First-principles data

formula & space group & theory & mean bond length at the Ta site for 6-fold coordination [angstrom] \\
\hline
Bi2TaSbO8 & Immm & GGA-PBE & 2.035 \\
TaNbBr5Cl3 & P1 & PBE+D3(BJ) & 2.493 \\